crystal & symmetry & method & effective density of valence states at 300 K [per cm³] & distance to the next valence band of its spin [eV] & distance to the valence top of the other spin [eV] \\
\hline
Sc5Tc2O12 & C2/m & r²SCAN & 3.8e+20 & 0.00 & 0.20 \\
BaV$_{2}$(P$_{2}$O$_{7}$)$_{2}$ & No. 2 & r2SCAN+U & 2.6e+20 & 0.10 & 1.88 \\
C24H22Mn3N28 & C2 & r2SCAN+rVV10 & 4.5e+20 & 0.20 & 0.41 \\
Ba$_{2}$GdSbO$_{6}$ & No. 148 & r²SCAN & 3.7e+20 & 0.00 & 0.06 \\
RbMnVCl$_{6}$ & No. 5 & r2SCAN+U+rVV10 & 7.7e+20 & 0.00 & 1.22 \\
Cu$_{5}$Sc$_{5}$O$_{13}$ & No. 1 & r²SCAN & 6e+19 & 0.29 & 0.53 \\
KMn$_{2}$SnBr$_{8}$ & No. 147 & r2SCAN+U+rVV10 & 6.5e+20 & 0.72 & 0.49 \\
vanadyl molybdate (VMoO$_{5}$) & No. 8 & r2SCAN+U+rVV10 & 2e+20 & 1.47 & 1.59 \\
TlCdMoF$_{6}$ & No. 163 & r2SCAN+U & 1.4e+20 & 0.03 & 1.43 \\
Ni$_{2}$Mn$_{3}$O$_{8}$ & No. 31 & r2SCAN+U & 9.1e+20 & 0.00 & 0.01 \\
Li$_{2}$MnV(P$_{2}$O$_{7}$)$_{2}$ & No. 1 & r2SCAN+U & 3.2e+20 & 0.16 & 1.66 \\
AgPuH$_{2}$Br$_{8}$ & No. 2 & r2SCAN+rVV10 & 1.3e+20 & 0.08 & 0.06 \\